Simulation summary

a freestanding Hf0.5Zr0.5O2 membrane with (-111) faces and 6 cation layers, derived from the monoclinic P21/c polymorph (Hf and Zr in alternate planes, bare, doped with 1 Ge for Hf per 44 Å² cell, dopants in the outermost cation layer) was studied in one-shot HSE06 on r2SCAN+rVV10 orbitals and geometries (remark: the same calculation in r2SCAN+rVV10 missed its lab check), where its segregation energy from the film's middle (negative if favorable) equals -0.481 eV per Ge.

a freestanding ZrO2 membrane with (-111) faces and 6 cation layers, derived from the monoclinic P21/c polymorph (bare, doped with 1 Ge for Zr per 44 Å² cell, dopants in the outermost cation layer) was studied in r2SCAN on r2SCAN+rVV10 geometries (remark: the same calculation in r2SCAN+rVV10 missed its lab check), where its segregation energy from the film's middle (negative if favorable) equals -0.574 eV per Ge.